Task: estimate the r²SCAN+rVV10 result for YSnOSe2 in P4/nmm.
Answer: elastic constant C11 153 GPa, elastic constant C12 49.4 GPa, elastic constant C13 25.4 GPa, elastic constant C33 61.7 GPa, elastic constant C44 14.0 GPa and elastic constant C66 55.0 GPa

Q: What does r2SCAN give for SrAg2Zn in Cmcm?
A: The imaginary part of the dielectric constant due to interband transitions at 0.5 eV is 106, the imaginary part of the dielectric constant due to interband transitions at 0.75 eV is 52, the imaginary part of the dielectric constant due to interband transitions at 1 eV is 33, the imaginary part of the dielectric constant due to interband transitions at 1.25 eV is 25, the imaginary part of the dielectric constant due to interband transitions at 1.5 eV is 20 and the imaginary part of the dielectric constant due to interband transitions at 2 eV is 12.

Q: What does r²SCAN+rVV10 give for Sr4Bi2O in P21/m?
A: The mean Sr Bader volume is 22.8 Å³, the mean Bi Bader volume is 64.1 Å³ and the mean O Bader volume is 17.7 Å³.

Task: estimate the r2SCAN result for Y3Mg3IrCuAu in P-6.
Answer: lightness (L*) 82, redness (a*) 1, b* 4 and chroma C* 4

Task: estimate the r²SCAN+rVV10 result for BiClF2 in Cmcm.
Answer: mean Bi Bader volume 16.3 Å³, mean Cl Bader volume 26.1 Å³ and mean F Bader volume 12.7 Å³

Q: What does r2SCAN give for Zn2ScO2(PO4) in C2/c?
A: The electron DOS mass mde is 0.46 m_e, the effective density of states in the conduction band at room temperature is 7.9e+18 cm⁻³, the ΔE to next CB is 1.08 eV, the hole effective mass is 1.7 m_e, the DOS effective mass m*_DOS (holes) is 2.6 m_e and the hole effective density of states (Nv) at room temperature is 1.1e+20 cm⁻³.

Q: What does r2SCAN give for BaMg4Ge3 in P4/mmm?
A: The elastic constant C11 is 117 GPa, the elastic constant C12 is 17.4 GPa, the elastic constant C13 is 24.5 GPa, the elastic constant C33 is 99.3 GPa, the elastic constant C44 is 46.8 GPa and the elastic constant C66 is 42.5 GPa.

Q: What does r2SCAN give for Ni5In3Sn2 in Cmcm?
A: The n(Ni 3d) per atom summed over filled states is 8.9, the DOS-weighted average of E − EF over occupied Ni 3d states is -1.86 eV, the n(In 5s) per atom summed over filled states is 1.1, the DOS-weighted average of E − EF over occupied In 5s states is -6.27 eV, the n(In 5p) per atom summed over filled states is 2.2 and the DOS-weighted average of E − EF over occupied In 5p states is -4.01 eV.

Q: What does r2SCAN give for Zr2TiAg in P4/mmm?
A: The reflectance trough wavelength is 450 nm and the reflectivity at the dip is 53 %.

Q: What does GW (G0W0@r²SCAN) give for SrAl4O7 in C2/c?
A: The calculated bandgap is 6.96 eV.
When SrAl4O7 (C2/c) is measured, the optical gap is 5.11 eV (powder, doped with 15% Dy3+, combustion synthesis, UV absorption).

Task: estimate the r²SCAN+rVV10 shifted to the HSE06 gap result for CaI2 in P-3m1.
Answer: ordinary refractive index at 589 nm 2.01 and index of refraction along c at a wavelength of 589 nm 1.98
As measured, it has a refractive index of 1.743 (at 589 nm, in the basal plane) and a refractive index of 1.652 (at 589 nm, along c).

Task: estimate the r²SCAN+rVV10 result for CsHoIn2Br6 in R3 (remark: 4f levels left out).
Answer: calculated bandgap 3.37 eV